Calculated properties

crystal	symmetry	system	theory	remark	result
TiSi	Pnma	vacancy-assisted rhodium migration, replacing silicon, paired with a silicon vacancy, axes b < c < a, rich limits from the pure elements or spontaneous vacancy formation, competing compounds not considered	RPBE on r2SCAN geometries	the same calculation in r2SCAN missed its lab check; an upper bound; diffusion in real samples may be far faster	E_a for diffusion, equilibrium c_v, Ti-rich 2.90 eV; E_a for diffusion, equilibrium c_v, Si-rich 4.38 eV
SiH2Cl2* → SiH2Cl* + Cl* step on Si-terminated Mo3Si(110) at a PF3 precoverage of 3.7 nm⁻²	-	slab area 1.35 × 10⁻¹⁴ cm² per cell	r2SCAN+rVV10//rev-vdW-DF2	the same calculation in rev-vdW-DF2 missed its lab check on clean surfaces' barriers; the layer rearranges into a higher form than its reference, and a lower one may exist; an adsorbed state may be short-lived	forward activation barrier from the adsorbed reactant 0.49 eV